First-principles data

When lead at the arsenic position in BaScAs (space group No. 129) (1 in 8) is calculated with DFT-PBEsol, the substitution energy is 1.86 eV.
We ran PET-OMat-S (machine-learned potential) on arsenic at the selenium position (site 3 of 5) in Mo$_3$VSe$_7$Te (space group No. 8) (1 in 28) (remark: doubtful: it includes the strain energy of another functional's geometry) and found that its substitution energy is 1.26 eV.
We ran r2SCAN+D3(BJ) on In substituting for Sn (site 1 of 4) in Sn2SSe3 (space group P3m1) (1 in 12) and found that its substitution energy is 0.45 eV.
We ran hybrid DFT (HSE06) on H substituting for O (next to 1 Ge and 2 Si) in GeSiO4 (space group Cmmm) (1 in 16) (remark: doubtful: it includes the strain energy of another functional's geometry) and found that its substitution energy is 6.75 eV.
When lithium at the indium position in thortveitite-type In$_2$Si$_2$O$_7$ (1 in 6) is calculated with r2SCAN+rVV10 (remark: doubtful: it includes the strain energy of another functional's geometry), the substitution energy is 4.71 eV.
We ran r2SCAN+SOC on antimony at the arsenic position in Y$_2$ScAs$_2$ (space group No. 127) (1 in 12) (remark: doubtful: it includes the strain energy of another functional's geometry) and found that its substitution energy is 0.98 eV.
When Bi substituting for Sr in LiSrP (space group P-6m2) (1 in 8) is calculated with hybrid DFT (HSE06), the substitution energy is 2.78 eV.
We ran DFT (r2SCAN) on gallium at the silicon position in ZnSiO$_3$ (space group No. 72) (1 in 8) and found that its substitution energy is 5.66 eV.